LDA run on cubic dititanium carbide(001), d_slab = 6.4 Å finished: surface energy γ = 2.36 J/m²
PBE run on rock-salt ScN (Fm-3m), (001) surface, 6.8 Å film finished: surface energy γ = 1.19 J/m²
PBEsol+D3(BJ) run on LaAgF4(11-20) (R-3m, rhombohedral), d_slab = 6.2 Å finished: surface energy γ = 0.80 J/m²
PBE run on Cu (Fm-3m), (111) surface, 10.3 Å film (remark: doubtful: it includes the strain energy of another functional's geometry) finished: surface energy γ = 1.31 J/m² [experiment: Cu (Fm-3m): mean surface energy 1.78 J/m²]
r2SCAN run on ordered GaP0.2As0.8(11-20) (R3m, rhombohedral), d_slab = 6.0 Å (remark: doubtful: it includes the strain energy of another functional's geometry) finished: surface energy γ = 0.78 J/m²
SevenNet-0+D3(BJ) (machine-learned potential) run on ordered Ga0.5Al0.5P(11-20) (P3m1, trigonal), d_slab = 3.8 Å finished: surface energy γ = 0.87 J/m²
LDA run on ordered Sn0.2Ge0.8Se0.2Te0.8(11-20) (R3m, rhombohedral), d_slab = 6.3 Å (remark: doubtful: it includes the strain energy of another functional's geometry) finished: surface energy γ = 0.55 J/m²
PET-OMat-S+D3(BJ) (machine-learned potential) run on K4NaCl5 (C2/m), (100) surface, 19.1 Å film finished: surface energy γ = 0.47 J/m²
PET-OMAD-S (machine-learned potential) run on B2 cesium iodide(110), d_slab = 12.7 Å finished: surface energy γ = 0.11 J/m²
PET-OMat-S (machine-learned potential) run on manganese diselenide (MnSe2) (Pa-3, cubic), (001) face, d_slab = 8.7 Å (remark: not the ground state) finished: surface energy γ = 0.56 J/m²
PBEsol run on Be3Cu(001) (C2/m, monoclinic), d_slab = 19.3 Å (remark: doubtful: it includes the strain energy of another functional's geometry) finished: surface energy γ = 2.33 J/m²
PET-OMat-S (machine-learned potential) run on NbWMo (Cmcm), (001) surface, 11.4 Å film finished: surface energy γ = 2.76 J/m²